Simulation summary

Formula & Space group & System & Functional & Result \\
\hline
ZrAgGa2 & P4/mmm & - & DFT (r2SCAN) & average volume per atom 17.5 Å^3/atom \\
AsBrCl2Zn3 & Pm & - & WC & formation enthalpy -0.73 eV/atom \\
Al3P2N & P-4m2 & - & hybrid DFT (HSE06) & formation enthalpy -0.78 eV/atom \\
MgYAu4 & F-43m & - & PET-OMat-S (machine-learned potential) & average volume per atom 20.3 Å^3/atom \\
AsAu2Cs3PRb & Pm & - & DFT (LDA) & formation enthalpy -0.56 eV/atom \\
Ga5N8Sc3 & P3m1 & - & GW (G0W0@r²SCAN) & calculated minimum direct band gap 3.430 eV \\
CoGeMg & P4/nmm & -0.75% isotropic strain within the (001) plane & HISS & average volume per atom 14.9 Å^3/atom \\
Ba2I2MgS2 & I4/mmm & - & SevenNet-0 (machine-learned potential) & formation enthalpy -1.87 eV/atom \\